Simulation summary

[r2SCAN+rVV10] monoclinic As1 Hg1 Sb1 Sn3(100) surface (P21/m): workfunction = 4.36 eV